First-principles data

Pca2_1 HfO2 (001) slab in vacuum (4 cation layers), polarized along c, with F⁻ adsorbates on the positive surface and fluorine substituted for oxygen on the negative, each at a coverage of 1 per 26 Å² by one-shot HSE06 on r2SCAN+rVV10 orbitals and geometries (remark: not checked against measurements; rough, as the bare film leaves this phase) -> energy change relative to the clean slab per surface charge pair added, with HF uptake and H2O release (negative if favourable) -1.226 eV
Pca2_1 ZrO2 (001) slab in vacuum (2 cation layers), P_s along c, 1 × (OH⁻ on the + face, H⁺ on the − face) adsorbed per cell of area 27 Å² by HSE06 on r2SCAN+rVV10 geometries (remark: not checked against measurements; it may have no barrier to the lower form; rough, as the bare film leaves this phase; only metastable) -> H2O adsorption energy per pair of charges placed on the faces, relative to the clean slab (negative if exothermic) -0.402 eV
Pca2_1 Hf0.5Zr0.5O2 (001) slab in vacuum (6 cation layers), after uptake of 2 H2O on each of the two surfaces of a 26 Å² cell, polar axis [001], Hf and Zr occupying alternate planes, face polarity assigned from the original cut by PBEsol on r2SCAN+rVV10 geometries (remark: the same calculation in r2SCAN+rVV10 missed its lab check; the film left that phase as it relaxed, and what it became depends on the search; rough, as the bare film leaves this phase) -> E_ads per H2O on the clean slab (negative if exothermic) -1.561 eV